First-principles data

Compound, Symmetry, System, Theory, Remark, Result
α-quartz SiO2(10-10) with 7.6 vicinal silanols per nm², -, "band of the bend of OH bonded to Si (mixed with the motion of the slab's own bonds; 10 modes per cell), 1.3 nm² cell", r²SCAN+rVV10, such values missed their lab check in r2SCAN+rVV10, intensity-weighted mean harmonic frequency 1037 cm-1; harmonic frequency with H replaced by D 796 cm-1
4H-SiC, No. 186, "complex formed by a magnesium dopant on a silicon site and an interstitial oxygen atom, 4H polytype, charge -2, C1 symmetry, further mode above the host's phonon bands: the only one, largest on a C with 3 Si and 1 Mg as neighbours", DFT-r2SCAN, -, harmonic vibrational frequency 978 cm-1